Simulation summary

| Compound | Space group | System | Method | Average DOS within approximately ±0.4 eV of the Fermi level [states/eV per atom] | Spin polarisation near the Fermi level [%] | net μ$_{spin}$ per cell [μ_B] | Maximum spin magnetic moment on a single atom [μ_B] |
|---|---|---|---|---|---|---|---|
| HgCr$_{2}$Se$_{4}$ (mercury chromium selenide) | #141 | Au incorporated on the Hg sublattice (Au$_{Hg}$), 1-in-4 replacement | GGA-PBEsol | 0.265 | 68.24 | 23.05 | 2.881 |